DFT results

Formula; Symmetry; Case; Theory; Remark; Energy relative to the R-3 order with 61% unlike pairs [meV/atom]
LaYO3; R-3, rhombohedral; R-3 atomic arrangement with 56% mixed pairs; SevenNet-l3i5+D3(BJ) (machine-learned potential); doubtful: a label or description may not fit the structure that was computed; -3.571